Calculations on monoclinic CaV2(PO4)2 [C2/c] with r²SCAN+U yield an electron effective mass for density of states calculations of 1.2 mₑ, an effective density of states at the conduction band edge at 300 K of 3.4e+19 per cm³, a CB1–CB2 separation within the CBM spin channel of 0.00 eV, a separation between Ec↑ and Ec↓ of 0.51 eV, a valence-band density-of-states effective mass of 20 mₑ and a valence-band effective DOS at 300 K of 2.2e+21 per cm³.
With DFT-r2SCAN, we obtain for hexagonal Hf6IrTe2 (hafnium iridium telluride) [P-62m] (remark: metallic, and in good metals electrons carry most of the heat) a bulk modulus divided by modulus of rigidity of 2.12, a longitudinal sound velocity of 4.07 km/s, a speed of sound (transverse waves) of 2.19 km/s, an average speed of sound of 2.45 km/s, a Debye temperature θD of 264 K and a κL,min of 0.62 W/(m K).
With r²SCAN+rVV10, we obtain for orthorhombic SrAlBi intermetallic [Pnma] an ε′(633 nm) of 12 and a dielectric loss factor ε″ at 633 nm wavelength of 19.
Calculations on tetragonal CaFeIrP2 (calcium iron iridium phosphide) [I-4m2] with DFT-r2SCAN yield a d(log moment)/d(log volume) of 1.17 and a bulk modulus under hydrostatic loading of 74.8 GPa.
With DFT-r2SCAN, we obtain for hexagonal Ti3Ni2Zn3 intermetallic [P-62m] a Drude plasma energy ħΩ_p of 3.68 eV, a root-mean-square Fermi velocity of 3.21 ×10⁵ m/s, an electrical resistivity times electron MFP of 11.9 ×10⁻¹⁶ Ω m², a minimum plasma frequency of 2.80 eV, a largest principal value of ωp of 4.99 eV and a product of resistivity and electron mean free path along the most favourable axis of 6.90 ×10⁻¹⁶ Ω m².
With r²SCAN+rVV10, we obtain for monoclinic Cs2U2SnTe6 (cesium uranium tin telluride) [C2/m] a magnetic polarization J of 0.099 T.
With DFT-r2SCAN, we obtain for monoclinic Sr2LaTaO6 (strontium lanthanum tantalum oxide) [P21/c] a shear modulus μ of 59.3 GPa, a modulus of elasticity in tension of 155 GPa, a lateral contraction ratio ν of 0.31, a D_calc of 6.52 g cm⁻³, a bulk modulus under hydrostatic loading of 134 GPa and an A^U of 0.32.
With r²SCAN+rVV10 shifted to the HSE06 gap, we obtain for rhombohedral Li2ZrCl6 (lithium zirconium chloride) [R-3] a direct absorption onset at α = 1 μm⁻¹ of 4.94 eV, a calculated absorption edge offset above Eg of 0.11 eV, a direct absorption onset at α = 10 μm⁻¹ of 5.09 eV, an α_dir(589 nm) of 0.00 per μm and a theoretical maximum power conversion efficiency of a 0.5 μm thick solar cell from direct absorption of 0.0 %.
Calculations on triclinic Rb4TiO4 (rubidium titanium oxide) [P-1] with DFT-r2SCAN yield a mean Bader atomic volume of rubidium of 26.3 Å³, a mean Bader atomic volume of titanium of 8.7 Å³ and a mean Bader atomic volume of oxygen of 19.4 Å³.
With DFT-r2SCAN, we obtain for trigonal CsRb2K(TeO3)2 [P321] an electron effective mass for density of states calculations of 1.9 mₑ, an effective density of states at the conduction band edge at 300 K of 6.6e+19 per cm³, an energy distance from the lowest conduction band to the next of 0.75 eV, an effective hole mass of 8.4 mₑ, a valence-band density-of-states effective mass of 7.0 mₑ and a valence-band effective DOS at 300 K of 4.6e+20 per cm³.
With DFT-r2SCAN, we obtain for orthorhombic TiGe (titanium germanide) [Pnma] a D(EF) of 0.22 per eV per atom.
With r²SCAN+rVV10, we obtain for tetragonal CsPdPS4 [I4/mcm] a mn* parallel to the (001) plane of 1.0 mₑ and an effective mass of electrons along the crystallographic c axis of 0.63 mₑ.